InGaAl2P4 (R3m), uniaxial strain ε = +1.5% along [0001]; PET-OMat-S+D3(BJ) (machine-learned potential); volume: 22 Å³ per atom